Simulation summary

Al on Si's site with added H near the interface of nitrided SiO2 on 4H-SiC(11-20), Δz = 2.1 Å into 4H-SiC from interface 1 | r²SCAN (remark: one site in one model; one charge is only metastable; its depth differs with its charge; the same calculation in HSE06 missed its lab check) | transition level above valence band of 4H-SiC (0/-2): 3.06 eV